Relaxed structures from a DFT study of interstitial Li at the As core of the perfect 60° dislocation in GaAs (F-43m)

They can include metastable forms and reference structures, such as a clean host or a free molecule. Learned potentials proposed many of the starting structures, and made any amorphous part.

The host after the guest has left (288 As and 288 Ga atoms), relaxed in r2SCAN:
576
Lattice="18.9511 -19.7375 -0.8986 22.6495 19.7375 0.508 0 0 16.0337" pbc="T T T"
As 24.828 -0.427 -0.207
As 23.019 -3.702 0.031
Ga 18.362 -2.88 0.027
Ga 25.324 -2.864 0.031
Ga 23.181 -6.166 0.149
As 16.124 -3.75 0.108
As 20.648 -16.857 0.187
Ga 16.126 -16.04 0.247
Ga 23.028 -16.022 0.18
As 23.188 -13.553 0.223
Ga 25.55 -12.758 0.246
Ga 18.58 -12.737 0.248
As 25.604 -10.267 0.233
Ga 20.927 -9.447 0.217
As 20.875 -6.986 0.166
As 27.955 -6.914 0.218
Ga 16.28 -6.198 0.221
As 30.334 -3.43 0.195
As 16.28 -13.588 0.305
As 18.624 -10.281 0.254
Ga 27.949 -9.432 0.283
As 14.055 -7.144 0.333
Ga 30.297 -5.987 0.28
Ga 11.684 -3.156 0.314
Ga 14.093 -9.547 0.352
As 11.787 -10.293 0.482
Ga 32.872 -2.735 0.489
Ga 9.484 -6.352 0.592
As 40.428 -0.436 0.641
As 7.169 -7.044 0.692
As 9.457 -3.959 0.71
As 33.499 -0.315 0.726
Ga 35.909 0.448 0.675
Ga 5.155 -2.852 0.826
As 36.462 2.869 0.819
Ga 34.444 7.04 0.938
As 5.691 -0.425 0.997
Ga 1.203 0.443 1.016
Ga 32.139 3.969 0.994
As 32.131 6.356 1.042
Ga 8.096 0.366 1.07
As 8.816 2.763 1.135
As 29.903 3.11 1.134
Ga 29.818 10.285 1.14
Ga 27.565 7.08 1.228
As 27.524 9.5 1.24
Ga 11.346 3.484 1.346
As 11.312 6.023 1.29
As 25.316 6.194 1.348
As 13.656 9.453 1.29
Ga 22.974 10.286 1.341
Ga 25.327 13.593 1.315
Ga 25.449 3.75 1.414
As 18.41 6.162 1.422
Ga 13.656 6.933 1.351
Ga 20.715 6.991 1.408
As 20.669 9.451 1.374
Ga 16.002 10.278 1.355
As 23.024 12.742 1.363
As 16.06 12.766 1.354
Ga 18.421 13.561 1.389
As 18.617 16.025 1.445
As 25.49 16.046 1.385
Ga 20.992 16.866 1.445
As 16.269 2.843 1.511
As 23.216 2.866 1.517
Ga 18.569 3.698 1.519
Ga 16.721 0.396 1.737
As 14.476 -0.488 1.791
As 21.392 -0.434 1.801
As 28.273 -0.353 1.785
Ga 23.64 0.43 1.763
Ga 21.808 -2.878 2.013
As 19.533 -3.714 2.052
As 26.605 -3.651 2.079
Ga 14.947 -2.931 2.084
Ga 28.949 -2.766 2.13
Ga 30.269 0.908 2.065
As 17.203 -16.886 2.237
Ga 19.537 -16.017 2.198
As 19.71 -13.559 2.245
Ga 22.039 -12.726 2.227
As 22.092 -10.261 2.223
Ga 24.421 -9.444 2.227
As 17.426 -7.01 2.229
As 24.388 -6.969 2.17
Ga 19.705 -6.169 2.167
Ga 26.715 -6.131 2.198
Ga 15.189 -12.745 2.33
As 29.115 -10.303 2.312
Ga 17.487 -9.459 2.267
As 31.473 -6.88 2.315
Ga 12.92 -6.374 2.341
As 12.815 -3.984 2.299
As 15.211 -10.316 2.36
Ga 10.638 -9.525 2.509
Ga 33.851 -6.116 2.454
As 34.009 -3.632 2.499
As 10.626 -7.127 2.56
Ga 36.444 -2.859 2.555
Ga 39.342 0.421 2.648
Ga 6.066 -6.217 2.718
Ga 8.401 -3.091 2.747
As 36.961 -0.429 2.667
As 6.116 -3.785 2.812
Ga 32.572 0.733 2.774
Ga 35.465 3.791 2.844
As 11.305 -1.057 2.88
As 35.542 6.212 2.923
As 2.28 -0.41 3.013
Ga 4.668 0.443 3.03
As 33.174 3.088 2.967
As 8.937 -0.707 3.062
As 5.206 2.876 3.085
Ga 7.647 3.645 3.129
Ga 30.997 7.115 3.07
As 30.964 9.515 3.122
Ga 28.762 3.907 3.157
As 7.755 6.133 3.164
As 28.719 6.313 3.215
Ga 10.13 6.912 3.263
As 24.111 9.459 3.337
Ga 12.486 10.328 3.272
Ga 26.392 10.306 3.26
As 26.418 12.74 3.302
As 12.662 2.753 3.42
As 26.599 2.918 3.425
As 14.881 6.132 3.38
As 21.885 6.166 3.417
Ga 17.211 6.975 3.413
Ga 24.163 7.012 3.357
As 17.179 9.451 3.368
Ga 19.509 10.27 3.379
As 19.569 12.734 3.39
Ga 21.899 13.568 3.378
As 22.094 16.025 3.438
Ga 24.43 16.895 3.41
As 19.774 2.865 3.548
Ga 15.009 3.648 3.478
Ga 22.046 3.711 3.506
Ga 13.12 0.322 3.699
Ga 27.049 0.504 3.74
As 17.922 -0.437 3.784
As 24.832 -0.427 3.809
Ga 20.178 0.42 3.759
As 23.022 -3.703 4.045
Ga 18.344 -2.876 4.033
Ga 25.327 -2.865 4.043
As 16.103 -3.739 4.112
As 20.644 -16.856 4.192
Ga 23.022 -16.013 4.193
As 23.188 -13.547 4.231
As 25.604 -10.261 4.243
Ga 20.93 -9.449 4.229
As 20.877 -6.988 4.179
As 27.957 -6.912 4.228
Ga 16.269 -6.186 4.229
Ga 23.183 -6.167 4.162
As 30.335 -3.43 4.205
Ga 11.627 -3.058 4.247
Ga 16.128 -16.043 4.257
As 16.283 -13.591 4.319
Ga 18.583 -12.739 4.26
Ga 25.548 -12.749 4.263
As 18.626 -10.282 4.267
Ga 27.95 -9.43 4.297
Ga 30.298 -5.986 4.29
Ga 14.077 -9.497 4.377
As 14.024 -7.078 4.374
As 11.786 -10.286 4.494
Ga 32.873 -2.734 4.499
Ga 9.48 -6.36 4.587
As 40.411 -0.438 4.638
As 7.165 -7.044 4.697
As 9.454 -3.971 4.693
As 33.501 -0.314 4.736
Ga 35.911 0.448 4.686
As 36.463 2.87 4.829
Ga 5.17 -2.846 4.853
Ga 34.446 7.046 4.949
As 5.749 -0.425 5.029
Ga 1.175 0.447 5.009
Ga 32.141 3.973 5.003
Ga 8.19 0.402 5.078
As 29.905 3.113 5.143
As 32.133 6.361 5.051
Ga 29.816 10.286 5.148
As 8.83 2.801 5.15
Ga 27.564 7.08 5.237
As 27.524 9.5 5.248
As 11.312 6.041 5.3
As 13.657 9.456 5.298
Ga 22.975 10.287 5.349
Ga 25.332 13.595 5.325
Ga 11.357 3.513 5.364
Ga 25.448 3.749 5.423
As 18.408 6.163 5.432
As 25.315 6.193 5.357
Ga 13.658 6.938 5.362
Ga 20.715 6.99 5.417
As 20.67 9.451 5.383
Ga 16.002 10.279 5.364
As 23.027 12.743 5.372
As 16.06 12.766 5.362
Ga 18.42 13.56 5.396
As 25.5 16.049 5.399
Ga 20.986 16.863 5.449
As 16.262 2.852 5.521
As 23.213 2.866 5.526
Ga 18.566 3.699 5.527
As 18.612 16.023 5.451
As 14.444 -0.504 5.703
Ga 16.684 0.408 5.729
As 21.367 -0.434 5.804
As 28.278 -0.352 5.795
Ga 23.623 0.428 5.768
Ga 21.797 -2.876 6.018
As 19.521 -3.711 6.057
As 26.608 -3.651 6.089
Ga 14.919 -2.92 6.092
Ga 28.952 -2.765 6.141
Ga 30.272 0.911 6.078
As 17.206 -16.891 6.245
Ga 19.54 -16.022 6.208
Ga 22.042 -12.729 6.241
As 22.095 -10.264 6.234
Ga 24.423 -9.446 6.24
As 17.42 -7.003 6.235
As 24.39 -6.97 6.181
Ga 19.699 -6.167 6.174
Ga 26.717 -6.13 6.209
As 19.713 -13.562 6.255
Ga 15.187 -12.737 6.335
As 29.116 -10.307 6.324
Ga 17.485 -9.452 6.274
As 31.474 -6.881 6.325
As 12.712 -3.804 6.308
As 15.207 -10.304 6.364
Ga 12.854 -6.231 6.361
Ga 10.64 -9.509 6.518
Ga 33.851 -6.118 6.463
As 34.01 -3.633 6.508
As 10.608 -7.109 6.572
Ga 36.446 -2.86 6.564
Ga 6.076 -6.202 6.728
As 36.967 -0.431 6.677
Ga 39.351 0.417 6.66
As 6.161 -3.771 6.825
Ga 8.468 -3.09 6.755
Ga 32.575 0.736 6.785
Ga 35.466 3.793 6.853
As 35.542 6.215 6.932
As 9.062 -0.726 7.038
As 2.237 -0.414 6.997
Ga 4.603 0.451 6.997
As 33.176 3.091 6.976
As 5.2 2.873 7.087
Ga 30.999 7.122 7.079
As 30.966 9.524 7.13
Ga 7.646 3.646 7.156
Ga 28.763 3.91 7.165
As 7.754 6.134 7.173
As 28.72 6.317 7.223
Ga 10.131 6.903 7.286
As 24.113 9.46 7.346
Ga 12.485 10.325 7.283
Ga 26.394 10.311 7.268
As 26.426 12.746 7.311
As 12.673 2.724 7.396
As 26.601 2.919 7.432
As 14.88 6.134 7.391
As 21.883 6.164 7.426
Ga 17.208 6.974 7.423
Ga 24.161 7.012 7.365
As 17.177 9.45 7.377
Ga 19.507 10.268 7.387
As 19.566 12.732 7.397
Ga 21.895 13.565 7.385
As 22.083 16.021 7.442
Ga 24.415 16.89 7.413
Ga 14.993 3.651 7.484
Ga 22.04 3.708 7.515
Ga 13.173 0.263 7.607
As 19.766 2.864 7.557
Ga 27.047 0.505 7.745
As 17.88 -0.436 7.789
As 24.828 -0.427 7.81
Ga 20.147 0.416 7.764
As 23.018 -3.702 8.049
Ga 18.324 -2.873 8.033
Ga 25.324 -2.864 8.049
As 16.081 -3.736 8.117
As 20.647 -16.86 8.203
Ga 23.027 -16.025 8.202
As 23.191 -13.556 8.243
Ga 20.93 -9.448 8.235
As 20.876 -6.987 8.184
As 27.958 -6.914 8.238
Ga 16.258 -6.181 8.234
Ga 23.182 -6.165 8.168
As 30.337 -3.43 8.214
Ga 16.129 -16.045 8.262
As 16.284 -13.594 8.318
Ga 25.553 -12.758 8.276
Ga 18.583 -12.738 8.266
As 18.627 -10.281 8.271
As 25.606 -10.267 8.256
Ga 27.951 -9.432 8.307
Ga 30.299 -5.987 8.299
Ga 14.065 -9.47 8.366
As 13.999 -7.043 8.352
Ga 11.626 -3.02 8.371
As 11.115 -0.648 8.397
As 11.782 -10.279 8.503
Ga 32.875 -2.735 8.507
Ga 9.468 -6.353 8.606
As 7.159 -7.045 8.711
As 9.453 -3.974 8.732
As 40.423 -0.441 8.654
As 33.504 -0.315 8.744
Ga 35.914 0.447 8.693
As 36.464 2.869 8.836
Ga 5.147 -2.862 8.851
As 5.607 -0.437 8.992
Ga 7.997 0.274 9.002
Ga 1.194 0.442 9.027
Ga 32.141 3.975 9.011
Ga 34.446 7.051 8.957
As 8.792 2.705 9.132
As 32.133 6.363 9.059
As 29.905 3.114 9.151
Ga 27.563 7.08 9.245
Ga 29.814 10.286 9.157
Ga 11.326 3.419 9.349
As 11.31 5.988 9.306
As 13.653 9.445 9.308
As 27.522 9.499 9.256
Ga 25.324 13.588 9.331
Ga 25.447 3.749 9.43
As 18.403 6.155 9.44
As 25.315 6.193 9.365
Ga 13.643 6.921 9.371
Ga 20.709 6.985 9.425
As 20.666 9.446 9.39
Ga 15.997 10.274 9.373
Ga 22.97 10.282 9.357
As 23.021 12.737 9.379
As 16.059 12.762 9.371
Ga 18.419 13.558 9.405
As 25.484 16.037 9.4
As 16.25 2.838 9.528
As 23.213 2.866 9.533
Ga 18.553 3.69 9.537
As 18.614 16.022 9.461
Ga 20.988 16.862 9.46
As 14.401 -0.516 9.766
As 21.367 -0.434 9.799
As 28.275 -0.352 9.801
Ga 16.651 0.388 9.761
Ga 23.622 0.428 9.769
Ga 21.792 -2.876 10.021
As 19.515 -3.709 10.055
As 26.606 -3.65 10.095
Ga 14.926 -2.918 10.117
Ga 28.95 -2.765 10.147
Ga 30.271 0.91 10.08
Ga 19.54 -16.023 10.216
Ga 22.041 -12.73 10.246
As 22.094 -10.264 10.241
Ga 24.423 -9.446 10.247
As 17.418 -7.004 10.234
As 24.389 -6.97 10.188
Ga 19.697 -6.165 10.176
Ga 26.715 -6.13 10.216
As 17.206 -16.891 10.252
As 19.713 -13.563 10.261
Ga 15.187 -12.741 10.329
As 15.207 -10.309 10.343
As 29.117 -10.318 10.329
Ga 17.484 -9.453 10.277
As 31.473 -6.884 10.333
Ga 12.862 -6.274 10.383
As 12.743 -3.861 10.353
Ga 10.636 -9.511 10.532
Ga 33.85 -6.119 10.471
As 34.01 -3.634 10.517
As 10.601 -7.113 10.588
Ga 36.446 -2.861 10.572
Ga 6.069 -6.195 10.737
As 36.967 -0.431 10.685
Ga 39.351 0.416 10.668
As 6.161 -3.769 10.824
Ga 8.442 -2.981 10.753
Ga 32.575 0.735 10.79
As 9.099 -0.66 10.922
Ga 35.466 3.793 10.86
As 35.541 6.215 10.938
As 2.255 -0.416 11.028
Ga 4.632 0.433 11.041
As 33.175 3.089 10.983
As 5.204 2.859 11.1
Ga 7.662 3.607 11.136
Ga 30.997 7.12 11.087
As 30.963 9.52 11.14
Ga 28.762 3.908 11.173
As 7.759 6.106 11.18
As 28.719 6.315 11.231
Ga 10.134 6.887 11.278
Ga 12.484 10.322 11.289
Ga 26.392 10.311 11.276
As 26.422 12.745 11.318
As 12.663 2.655 11.413
As 26.599 2.918 11.44
As 14.874 6.118 11.396
As 21.883 6.165 11.433
Ga 17.201 6.967 11.43
Ga 24.161 7.012 11.373
As 17.175 9.445 11.385
As 24.111 9.459 11.353
Ga 19.505 10.266 11.395
As 19.566 12.731 11.406
Ga 21.896 13.564 11.394
Ga 24.422 16.888 11.424
Ga 14.972 3.627 11.489
Ga 22.041 3.71 11.522
As 22.088 16.021 11.454
As 19.769 2.864 11.564
As 17.913 -0.437 11.792
As 24.825 -0.427 11.815
Ga 13.225 0.197 11.802
Ga 20.17 0.418 11.766
Ga 27.044 0.504 11.751
Ga 18.339 -2.874 12.044
As 16.101 -3.741 12.129
As 23.015 -3.701 12.053
Ga 25.321 -2.864 12.054
As 20.645 -16.86 12.212
Ga 23.026 -16.023 12.205
As 23.189 -13.555 12.249
Ga 20.928 -9.448 12.24
As 20.874 -6.986 12.187
As 27.957 -6.916 12.244
Ga 16.268 -6.188 12.241
Ga 23.179 -6.165 12.174
As 30.335 -3.431 12.221
Ga 16.129 -16.044 12.268
As 16.282 -13.592 12.32
Ga 25.553 -12.765 12.274
Ga 18.582 -12.739 12.272
As 18.625 -10.282 12.276
As 25.606 -10.272 12.26
Ga 27.951 -9.437 12.31
As 14.033 -7.109 12.34
Ga 30.297 -5.988 12.306
Ga 14.082 -9.521 12.363
Ga 11.674 -3.123 12.422
As 11.784 -10.287 12.51
Ga 32.874 -2.734 12.515
Ga 9.457 -6.345 12.618
As 7.152 -7.05 12.717
As 9.44 -3.96 12.709
As 11.171 -0.76 12.66
As 40.419 -0.439 12.665
Ga 35.914 0.447 12.702
Ga 5.158 -2.856 12.847
As 33.503 -0.314 12.751
As 36.463 2.869 12.843
As 5.708 -0.447 13.03
Ga 8.162 0.276 12.952
Ga 1.187 0.443 13.039
Ga 32.139 3.971 13.019
Ga 34.444 7.045 12.965
As 32.131 6.359 13.067
As 8.823 2.718 13.153
As 29.903 3.112 13.158
Ga 29.811 10.282 13.166
Ga 11.337 3.445 13.334
As 11.317 6 13.312
Ga 27.562 7.078 13.253
As 13.655 9.448 13.315
As 27.519 9.497 13.264
Ga 25.327 13.59 13.339
Ga 25.447 3.748 13.439
As 18.409 6.163 13.447
As 25.314 6.192 13.373
Ga 13.65 6.927 13.373
Ga 20.714 6.991 13.433
As 20.668 9.45 13.399
Ga 15.999 10.275 13.38
Ga 22.973 10.285 13.365
As 23.024 12.74 13.388
As 16.059 12.763 13.379
Ga 18.42 13.559 13.413
As 25.493 16.04 13.412
As 16.265 2.839 13.532
As 23.213 2.865 13.541
Ga 18.562 3.7 13.543
As 18.614 16.023 13.469
Ga 20.988 16.863 13.468
As 14.555 -0.497 13.844
As 21.373 -0.433 13.812
As 28.273 -0.353 13.808
Ga 16.77 0.401 13.793
Ga 23.627 0.427 13.778
Ga 21.8 -2.875 14.031
As 19.526 -3.712 14.066
As 26.603 -3.651 14.102
Ga 14.951 -2.933 14.135
Ga 30.269 0.908 14.088
Ga 19.539 -16.021 14.225
As 22.092 -10.263 14.248
As 17.424 -7.009 14.244
As 24.387 -6.971 14.194
Ga 19.702 -6.167 14.185
Ga 26.713 -6.131 14.222
Ga 28.948 -2.766 14.154
As 17.203 -16.885 14.262
As 19.71 -13.561 14.27
Ga 15.191 -12.752 14.34
Ga 22.039 -12.73 14.253
As 29.116 -10.314 14.336
Ga 17.487 -9.458 14.286
Ga 24.421 -9.447 14.251
As 31.473 -6.883 14.341
As 12.825 -4.01 14.347
As 15.214 -10.325 14.357
Ga 12.913 -6.391 14.375
Ga 10.633 -9.518 14.538
Ga 33.851 -6.118 14.479
As 34.011 -3.633 14.525
As 10.611 -7.119 14.586
Ga 36.447 -2.859 14.581
Ga 6.067 -6.212 14.747
As 36.968 -0.43 14.695
Ga 39.352 0.42 14.681
As 6.137 -3.781 14.834
Ga 8.436 -3.1 14.768
Ga 32.572 0.733 14.799
Ga 35.465 3.789 14.868
As 35.542 6.21 14.945
As 2.261 -0.415 15.033
Ga 4.638 0.44 15.022
As 33.174 3.087 14.991
As 8.924 -0.698 15.09
As 5.204 2.866 15.104
Ga 7.654 3.617 15.135
Ga 30.996 7.114 15.095
As 30.962 9.514 15.147
As 11.346 -0.984 15.215
Ga 28.761 3.906 15.181
As 7.757 6.112 15.186
As 28.718 6.313 15.239
Ga 10.132 6.893 15.282
Ga 12.485 10.323 15.296
Ga 26.392 10.307 15.286
As 26.419 12.742 15.329
As 12.68 2.757 15.438
As 26.599 2.917 15.449
As 14.886 6.139 15.404
As 21.885 6.168 15.442
Ga 17.213 6.979 15.438
Ga 24.163 7.013 15.382
As 17.18 9.454 15.393
As 24.111 9.46 15.362
Ga 19.509 10.271 15.403
As 19.568 12.734 15.415
Ga 21.897 13.567 15.402
Ga 24.42 16.891 15.428
Ga 15.02 3.659 15.5
Ga 22.046 3.713 15.531
As 22.087 16.023 15.462
As 19.775 2.865 15.572
As 17.961 -0.44 15.829
Ga 13.287 0.371 15.781
Ga 20.205 0.423 15.796
Ga 27.046 0.503 15.761
